First-principles data

According to HISS, In vacancy with 2 added H atoms near the amorphous Al2O3/amorphous In3GaZn2O8 interface (2.3 Å into the amorphous In3GaZn2O8 from interface 1) (remark: one site in one model; shallow levels aren't counted) has a thermodynamically stable charge state with E_F at the valence band maximum of amorphous In3GaZn2O8 of 2 e and a defect charge state with the Fermi level at the conduction band edge of amorphous In3GaZn2O8 of -1 e. At the TASK level, O interstitial near the amorphous HfO2/amorphous In3GaZn2O8 interface (1.8 Å into the amorphous In3GaZn2O8 from interface 1, bonded to 1 Hf + 1 In + 1 O at charge +2, bonded to 2 Hf + 1 Zn at charge -2) (remark: one site in one model; shallow levels aren't counted; its depth differs with its charge) shows a thermodynamically stable charge state with E_F at the valence band maximum of amorphous In3GaZn2O8 of 0.00 e and a defect charge state with the Fermi level at the conduction band edge of amorphous In3GaZn2O8 of -2 e.